Computed values

| Compound | Space group | Method | Result |
|---|---|---|---|
| La4Ge2I3 | P-3m1 | DFT (r2SCAN) | λ⟨ω²⟩ 45.7 meV²; ω_log (r2SCAN) 10.7 meV |
| AgInGeS4 | I-4 | r2SCAN+rVV10 | frequency of the highest optical mode at q = 0 neglecting LO–TO splitting 393 1/cm; position of the strongest IR band 308 1/cm; fraction of the total IR intensity in the strongest line 36 %; maximum IR mode intensity 672 km/mol per formula unit; total IR intensity per unit volume 11.12 km/mol per Å³ |